## H-terminated Si(001)-(2×1) stepped surface whose SB step edges are rebonded, reaction AsH3(g) + H* → AsH2* + H2(g) (exchange with a surface group; the two bonds swap partners) at a surface Si atom that is rebonded to a step, lateral cell area of 4.73 nm²
transition-state theory on ωB97M-V//r2SCAN+rVV10 with a CCSD(T) cluster correction results
remark: not checked against measurements; a lower path may exist
log₁₀ of the rate of crossing the barrier from the gas, per free site, in s⁻¹, at p = 1 Torr and T = 400 °C: -13.5
log₁₀ of the rate of crossing the barrier from the gas, per free site, in s⁻¹, at p = 1 Torr and T = 600 °C: -9.6
log₁₀ of the rate of crossing the barrier from the gas, per free site, in s⁻¹, at p = 1 Torr and T = 800 °C: -7.2
log₁₀ of the rate of crossing the barrier from the gas, per free site, in s⁻¹, at p = 1 Torr and T = 1000 °C: -5.4
base-10 logarithm of the rate constant (s⁻¹) at 400 °C, with the adsorbed state as the initial state: -6.4
base-10 logarithm of the rate constant (s⁻¹) at 600 °C, with the adsorbed state as the initial state: -2.2

## amorphous Si3N4 with 4.3 NH2 and 4.3 NH per nm², etch step (*N)3SiF + HF(g) → (*N)2SiF2 + *NH (HF breaking the Si-N back bond), at the Si that starts bonded to F at 1.60, N at 1.73, N at 1.76 and N at 1.78 Å, whose 1.78 Å bond breaks, 1.16 nm² cell
transition-state theory on r2SCAN+rVV10 results
remark: this method missed its lab check on barriers; its edge-sharing tetrahedra may be unusually reactive; one patch of a glass that a learned potential made; one site of one small amorphous model; the surface is metastable, as it has a lower form
base-10 logarithm of the reaction rate in s⁻¹ per unoccupied site, starting from the gaseous reactant at 1 Torr and 250 °C: -1.1
base-10 logarithm of the reaction rate in s⁻¹ per unoccupied site, starting from the gaseous reactant at 1 Torr and 600 °C: 0.3
log10 of the forward rate constant (s⁻¹) at 25 °C, starting from the adsorbed reactant: -6.7
log10 of the forward rate constant (s⁻¹) at 250 °C, starting from the adsorbed reactant: 1.4
log10 of the forward rate constant (s⁻¹) at 600 °C, starting from the adsorbed reactant: 5.7

## clean monoclinic HfO₂(001) surface, etch step SF6(g) → 2 F (each on 2 Hf) + SF4 (on 1 O) (SF6 breaking its S-F bond), A = 1.06 nm² per surface cell
transition-state theory on HSE06-D3(BJ)//r2SCAN+rVV10 results
remark: not checked against measurements; the surface is metastable, as it has a lower form
log10 of the rate per vacant site in s⁻¹ for barrier crossing from the gas phase, 1 Torr and 25 °C: -16.4
log10 of the rate per vacant site in s⁻¹ for barrier crossing from the gas phase, 1 Torr and 250 °C: -7.8
log10 of the rate per vacant site in s⁻¹ for barrier crossing from the gas phase, 1 Torr and 600 °C: -3.0
base-10 logarithm of the forward rate constant in s⁻¹ at 25 °C, with the adsorbed state as the initial state: -10.7
base-10 logarithm of the forward rate constant in s⁻¹ at 250 °C, with the adsorbed state as the initial state: -0.2
base-10 logarithm of the forward rate constant in s⁻¹ at 600 °C, with the adsorbed state as the initial state: 5.5

## α-cristobalite SiO₂(101) at a single-silanol coverage of 4.9 groups/nm², etch step (*O)2(*S)SiF + CH3F(g) → (*O)2SiF2 + *S(CH3) (CH3F breaking the Si-S back bond; S in place of one of the site's O neighbours), 1.63 nm² slab model
transition-state theory on HSE06-D3(BJ)//r2SCAN+rVV10 with a ωB97M-V cluster correction results
remark: r2SCAN+rVV10 missed its lab check on barriers
base-10 logarithm of the reaction rate in s⁻¹ per unoccupied site, starting from the gaseous reactant at 1 Torr and 25 °C: -28.2
base-10 logarithm of the reaction rate in s⁻¹ per unoccupied site, starting from the gaseous reactant at 1 Torr and 250 °C: -15.4
base-10 logarithm of the reaction rate in s⁻¹ per unoccupied site, starting from the gaseous reactant at 1 Torr and 600 °C: -8.4
log10 of the forward rate constant (s⁻¹) at 25 °C, starting from the adsorbed reactant: -24.3
log10 of the forward rate constant (s⁻¹) at 250 °C, starting from the adsorbed reactant: -9.3
log10 of the forward rate constant (s⁻¹) at 600 °C, starting from the adsorbed reactant: -1.2

## Si₀.₅Ge₀.₅(100)-(2×1) slab with every dimer atom bonded to a single Cl, etch step (*Si)2(*SiCl)GeCl + HCl(g) → (*Si)2GeCl2 + *SiHCl (HCl breaking the Ge-Si dimer bond), initial first coordination shell of one Ge: Cl at 2.16 Å and Si at 2.40, 2.41, 2.46 Å, in-plane cell area 1.22 nm²
transition-state theory on ωB97M-V//r2SCAN+rVV10 results
remark: r2SCAN+rVV10 missed its lab check on barriers; one random arrangement of the alloy
log10 of the rate per vacant site in s⁻¹ for barrier crossing from the gas phase, 1 Torr and 25 °C: -27.0
log10 of the rate per vacant site in s⁻¹ for barrier crossing from the gas phase, 1 Torr and 250 °C: -14.2
log10 of the rate per vacant site in s⁻¹ for barrier crossing from the gas phase, 1 Torr and 600 °C: -7.3
base-10 logarithm of the forward rate constant in s⁻¹ at 25 °C, with the adsorbed state as the initial state: -20.2

## clean Ge(001)-(2×1) surface, reaction Si3H8(g) → Si2H5* + SiH3* (dissociative adsorption; the two halves go to facing atoms of two dimer rows) at whichever two nearby dimer atoms give the lowest path (bare Ge and bare Ge), lateral cell area of 2.56 nm²
transition-state theory on HSE06-D3(BJ)//r2SCAN+rVV10 results
remark: r2SCAN+rVV10 missed its lab check on barriers
log₁₀ of the rate of crossing the barrier from the gas, per free site, in s⁻¹, at p = 1 Torr and T = 300 °C: 2.1
log₁₀ of the rate of crossing the barrier from the gas, per free site, in s⁻¹, at p = 1 Torr and T = 400 °C: 1.8
log₁₀ of the rate of crossing the barrier from the gas, per free site, in s⁻¹, at p = 1 Torr and T = 500 °C: 1.6
base-10 logarithm of the rate constant (s⁻¹) at 300 °C, with the adsorbed state as the initial state: 6.3
base-10 logarithm of the rate constant (s⁻¹) at 400 °C, with the adsorbed state as the initial state: 7.2
base-10 logarithm of the rate constant (s⁻¹) at 500 °C, with the adsorbed state as the initial state: 7.8

## fluorinated (111) facet of bixbyite In₂O₃ carrying 3.4 F per square nanometre, ligand transfer F* + SOCl2 → Cl* + SOFCl, which hands Cl to a top In atom (originally bonded to 3 O and 3 F), A = 1.78 nm² per surface cell
transition-state theory on rev-vdW-DF2//r2SCAN+rVV10 results
remark: r2SCAN+rVV10 missed its lab check on barriers; a higher saddle may lie on the way; the barrier may be largely the molecule's release from another site; the products lie above the transition state
log10 of the rate per vacant site in s⁻¹ for barrier crossing from the gas phase, 1 Torr and 150 °C: -6.8
log10 of the rate per vacant site in s⁻¹ for barrier crossing from the gas phase, 1 Torr and 250 °C: -5.4
log10 of the rate per vacant site in s⁻¹ for barrier crossing from the gas phase, 1 Torr and 350 °C: -4.5
base-10 logarithm of the forward rate constant in s⁻¹ at 150 °C, with the adsorbed state as the initial state: -2.4
base-10 logarithm of the forward rate constant in s⁻¹ at 250 °C, with the adsorbed state as the initial state: 0.4
base-10 logarithm of the forward rate constant in s⁻¹ at 350 °C, with the adsorbed state as the initial state: 2.4

## (111)B-oriented GaAs with a clean 2×2 surface, reaction Ga(CH3)3(g) → Ga(CH3)2* + CH3* (dissociative adsorption) at two atoms of one trimer (bare As and bare As), lateral cell area of 1.66 nm²
transition-state theory on HSE06-D3(BJ)//r2SCAN+rVV10 results
remark: r2SCAN+rVV10 missed its lab check on barriers
log₁₀ of the rate of crossing the barrier from the gas, per free site, in s⁻¹, at p = 1 Torr and T = 400 °C: -6.1
log₁₀ of the rate of crossing the barrier from the gas, per free site, in s⁻¹, at p = 1 Torr and T = 550 °C: -4.9
log₁₀ of the rate of crossing the barrier from the gas, per free site, in s⁻¹, at p = 1 Torr and T = 700 °C: -4.0
base-10 logarithm of the rate constant (s⁻¹) at 400 °C, with the adsorbed state as the initial state: 1.1
base-10 logarithm of the rate constant (s⁻¹) at 550 °C, with the adsorbed state as the initial state: 3.2
base-10 logarithm of the rate constant (s⁻¹) at 700 °C, with the adsorbed state as the initial state: 4.6

## clean NiAl(110) surface, etch step HF(g) → F (on 1 Al) + H (on 1 Al and 2 Ni) (HF breaking its H-F bond), A = 0.92 nm² per surface cell
transition-state theory on rev-vdW-DF2//r2SCAN+rVV10 results
remark: not checked against measurements
log10 of the rate per vacant site in s⁻¹ for barrier crossing from the gas phase, 1 Torr and 600 °C: 4.7

## bare alpha-Al₂O₃(0001), etch step *AlCl + HCl(g) → *AlCl-Cl + H (on 1 O) (HCl splitting its H-Cl bond; once the site has reacted with 1 HCl), A = 1.37 nm² per surface cell
transition-state theory on r2SCAN+rVV10 results
remark: not checked against measurements; a barrierless path may exist
log10 of the rate per vacant site in s⁻¹ for barrier crossing from the gas phase, 1 Torr and 250 °C: 3.0
log10 of the rate per vacant site in s⁻¹ for barrier crossing from the gas phase, 1 Torr and 600 °C: 2.7
base-10 logarithm of the forward rate constant in s⁻¹ at 25 °C, with the adsorbed state as the initial state: -1.2
base-10 logarithm of the forward rate constant in s⁻¹ at 250 °C, with the adsorbed state as the initial state: 4.6
base-10 logarithm of the forward rate constant in s⁻¹ at 600 °C, with the adsorbed state as the initial state: 7.6

## H-terminated 4H-SiC(000-1) with bilayer steps, reaction Al(CH3)3(g) + H* → Al(CH3)2* + CH4(g) (exchange with a surface group; the two bonds swap partners) at a surface Si atom at a step's edge, lateral cell area of 2.62 nm²
transition-state theory on ωB97M-V//r2SCAN+rVV10 with a CCSD(T) cluster correction results
remark: not checked against measurements
log₁₀ of the rate of crossing the barrier from the gas, per free site, in s⁻¹, at p = 1 Torr and T = 1100 °C: -4.8
log₁₀ of the rate of crossing the barrier from the gas, per free site, in s⁻¹, at p = 1 Torr and T = 1350 °C: -3.9
log₁₀ of the rate of crossing the barrier from the gas, per free site, in s⁻¹, at p = 1 Torr and T = 1600 °C: -3.2
base-10 logarithm of the rate constant (s⁻¹) at 1100 °C, with the adsorbed state as the initial state: 4.6
base-10 logarithm of the rate constant (s⁻¹) at 1350 °C, with the adsorbed state as the initial state: 5.8
base-10 logarithm of the rate constant (s⁻¹) at 1600 °C, with the adsorbed state as the initial state: 6.6

## H-passivated GaN(0001), except at the reaction site, reaction GaCH3(g) + NH2* → NH(GaH(CH3))* (insertion in a surface bond) at a surface Ga atom, fractional H surface coverage 0.75, Ga-H at a neighbouring site, slab supercell with 1.05 nm² surface area per side
transition-state theory on r2SCAN+rVV10 results
remark: not checked against measurements; a higher saddle may lie on the way; the surface rearranged as it relaxed
log₁₀ of the rate of crossing the barrier from the gas, per free site, in s⁻¹, at p = 1 Torr and T = 1100 °C: 4.0
base-10 logarithm of the rate constant (s⁻¹) at 700 °C, with the adsorbed state as the initial state: 0.7
base-10 logarithm of the rate constant (s⁻¹) at 900 °C, with the adsorbed state as the initial state: 2.8
base-10 logarithm of the rate constant (s⁻¹) at 1100 °C, with the adsorbed state as the initial state: 4.3

## hydroxylated anatase TiO₂(001) surface with a terminal OH density of 4.7 nm⁻², reaction (O)2TiCl2* + H2O → (O)2TiCl(OH)* + HCl (co-reactant's ligand exchange; following O-H* + TiCl4 → O-TiCl3* + HCl and then O-H* + O-TiCl3* → (O)2TiCl2* + HCl; the grafted Ti is bonded to two O of the surface), lateral cell area of 1.28 nm²
transition-state theory on HSE06-D3(BJ)//r2SCAN+rVV10 results
remark: r2SCAN+rVV10 missed its lab check on barriers; the products lie above the transition state
log₁₀ of the rate of crossing the barrier from the gas, per free site, in s⁻¹, at p = 1 Torr and T = 100 °C: 2.4
log₁₀ of the rate of crossing the barrier from the gas, per free site, in s⁻¹, at p = 1 Torr and T = 200 °C: 2.1
log₁₀ of the rate of crossing the barrier from the gas, per free site, in s⁻¹, at p = 1 Torr and T = 300 °C: 2.0
log₁₀ of the rate of crossing the barrier from the gas, per free site, in s⁻¹, at p = 1 Torr and T = 400 °C: 1.9
base-10 logarithm of the rate constant (s⁻¹) at 100 °C, with the adsorbed state as the initial state: 5.8
base-10 logarithm of the rate constant (s⁻¹) at 200 °C, with the adsorbed state as the initial state: 7.2

## clean Si(001)-2×1 having a lone gallium atom in the subsurface position just under the site, reaction Si2H6(g) → Si2H5* + H* (dissociative adsorption) at the two atoms of one dimer (bare Si and bare Si), lateral cell area of 2.36 nm²
transition-state theory on RPBE//r2SCAN+rVV10 results
remark: r2SCAN+rVV10 missed its lab check on barriers
log₁₀ of the rate of crossing the barrier from the gas, per free site, in s⁻¹, at p = 1 Torr and T = 400 °C: -1.6
log₁₀ of the rate of crossing the barrier from the gas, per free site, in s⁻¹, at p = 1 Torr and T = 600 °C: -1.0
log₁₀ of the rate of crossing the barrier from the gas, per free site, in s⁻¹, at p = 1 Torr and T = 800 °C: -0.5
log₁₀ of the rate of crossing the barrier from the gas, per free site, in s⁻¹, at p = 1 Torr and T = 1000 °C: -0.2

## bare AlN(10-10), etch step *NH + HCl(g) → Cl (on 1 Al) + *NH-H (HCl splitting its H-Cl bond; once the site has reacted with 1 HCl), 0.93 nm² cell
transition-state theory on rev-vdW-DF2//r2SCAN+rVV10 results
remark: not checked against measurements
base-10 logarithm of the reaction rate in s⁻¹ per unoccupied site, starting from the gaseous reactant at 1 Torr and 600 °C: 4.7
log10 of the forward rate constant (s⁻¹) at 25 °C, starting from the adsorbed reactant: 8.9
log10 of the forward rate constant (s⁻¹) at 250 °C, starting from the adsorbed reactant: 10.2
log10 of the forward rate constant (s⁻¹) at 600 °C, starting from the adsorbed reactant: 11.0

## clean Si(001)-(2×1) surface, reaction SiH3CH3(g) → SiH2CH3* + H* (dissociative adsorption; SiH2CH3 goes to the Sb atom and H to the Si atom) at the two atoms of one dimer (bare Si and bare Sb), lateral cell area of 2.36 nm²
transition-state theory on RPBE//r2SCAN+rVV10 results
remark: r2SCAN+rVV10 missed its lab check on barriers
log₁₀ of the rate of crossing the barrier from the gas, per free site, in s⁻¹, at p = 1 Torr and T = 400 °C: -4.1
log₁₀ of the rate of crossing the barrier from the gas, per free site, in s⁻¹, at p = 1 Torr and T = 600 °C: -2.7
log₁₀ of the rate of crossing the barrier from the gas, per free site, in s⁻¹, at p = 1 Torr and T = 800 °C: -1.7
log₁₀ of the rate of crossing the barrier from the gas, per free site, in s⁻¹, at p = 1 Torr and T = 1000 °C: -1.0